First-principles data

[r2SCAN] ZrPdIn2 (space group P4/mmm), neutral In-on-Pd antisite, 32-atom cell, from the pure elements: E_f = 2.14 eV
[PBEsol+D3(BJ)] HgCd₂Te₃ (space group P3m1), neutral H interstitial, 36-site supercell, all Δμ = 0 relative to the elemental phases (remark: doubtful: it includes the strain energy of another functional's geometry): E_f = 1.13 eV
[r2SCAN+D3(BJ)-ATM] Al₃Ru₄B₂ (space group P4/mmm), neutral Al vacancy (next to 4 Al, 2 B and 8 Ru), 36-site supercell, all Δμ = 0 relative to the elemental phases: E_f = 3.24 eV
[PET-OMat-S (machine-learned potential)] Si₂CGe (space group Cmm2), neutral Ge vacancy (site 2 of 2), 32-site supercell, all Δμ = 0 relative to the elemental phases: E_f = 0.95 eV
[LDA] SrBa₄B₃N₆ (space group Im3̄m), neutral N vacancy, 28-site supercell, all Δμ = 0 relative to the elemental phases: E_f = 4.48 eV
[PBEsol] NiCo₂TiSi₂ (space group P2₁/m), neutral C interstitial, 24-site supercell, all Δμ = 0 relative to the elemental phases: E_f = 0.86 eV
[LDA] Al₆NiRh₃ (space group P3m1), neutral antisite Ni on the Rh sublattice (site 2 of 3), 30-site supercell, all Δμ = 0 relative to the elemental phases (remark: doubtful: it includes the strain energy of another functional's geometry): E_f = 0.54 eV
[HSE06] Mo₂NbTi (space group F4̄3m), neutral antisite Ti on the Mo sublattice (next to 4 Mo and 4 Ti), 32-site supercell, all Δμ = 0 relative to the elemental phases (remark: doubtful: it includes the strain energy of another functional's geometry): E_f = 0.21 eV
[r2SCAN] PdCuAl2 (space group P4/mmm), neutral Cu-on-Al antisite, 32-atom cell, from the pure elements (remark: doubtful): E_f = 0.44 eV
[r2SCAN] Mg₁₄SiSb (space group P6̄m2), neutral Mg vacancy (next to 12 Mg), 32-site supercell, all Δμ = 0 relative to the elemental phases: E_f = 1.03 eV
[PBEsol] Pd₈Rh (space group I4/mmm), neutral antisite Rh on the Pd sublattice (next to 10 Pd and 2 Rh), 27-atom cell, Rh-rich growth conditions: E_f = 0.27 eV
[r2SCAN] TaMo7N8 (space group Cm), neutral Mo vacancy (site 3 of 5), 32-atom cell, from the pure elements (remark: doubtful: it includes the strain energy of another functional's geometry): E_f = 0.93 eV
[HSE06] BiKS₂ (space group P3̄m1), neutral K vacancy, 36-site supercell, all Δμ = 0 relative to the elemental phases (remark: doubtful: it includes the strain energy of another functional's geometry): E_f = 3.29 eV
[BLYP] Zr₅N₅O₂ (space group C2/m), neutral Zr vacancy (next to 5 N and 1 O), 36-site supercell, all Δμ = 0 relative to the elemental phases (remark: doubtful: it includes the strain energy of another functional's geometry): E_f = 5.68 eV
[vdW-DF3-opt2] InBi4Se7 (space group P-3m1), neutral In interstitial, 36-atom cell, from the pure elements (remark: doubtful: it includes the strain energy of another functional's geometry): E_f = 0.47 eV
[HSE06+D3(BJ)] PtNbHfS₆ (space group P3m1), neutral antisite Pt on the Nb sublattice, 36-site supercell, all Δμ = 0 relative to the elemental phases (remark: doubtful: it includes the strain energy of another functional's geometry): E_f = 2.80 eV
[PBEsol] RhZnLaGe₂ (space group I4̄m2), neutral C interstitial, 25-site supercell, all Δμ = 0 relative to the elemental phases: E_f = 2.76 eV
[optB88-vdW] Al₃V₁₂Ge (space group Pmmm), neutral vanadium vacancy (site 3 of 5), 32-site supercell, all Δμ = 0 relative to the elemental phases (remark: doubtful: it includes the strain energy of another functional's geometry): E_f = 2.19 eV
[LDA] Sc4BiSe3 (space group Pmmm), neutral Bi-on-Se antisite (site 1 of 2), 32-atom cell, from the pure elements (remark: doubtful: it includes the strain energy of another functional's geometry): E_f = 1.83 eV
[r2SCAN+SOC] Sc₃CAs (space group Cmcm), neutral C vacancy, 30-site supercell, all Δμ = 0 relative to the elemental phases: E_f = 1.75 eV
[PET-OMat-S (machine-learned potential)] CdIn2SeTe3 (space group P1), neutral In vacancy (site 1 of 2), 35-atom cell, from the pure elements: E_f = 2.82 eV
[PBEsol] Mg3MnO4 (space group Cmmm), neutral Mn vacancy, 32-atom cell, from the pure elements: E_f = 0.25 eV
[r2SCAN+SOC] BiInTi₆ (space group Amm2), neutral Ti vacancy (site 3 of 4), 32-site supercell, all Δμ = 0 relative to the elemental phases (remark: doubtful: it includes the strain energy of another functional's geometry): E_f = 1.27 eV
[MS0] Sc₃Te₄ (space group Pbam), neutral Te interstitial, 28-atom cell, Sc-rich growth conditions (remark: doubtful: it includes the strain energy of another functional's geometry): E_f = 4.09 eV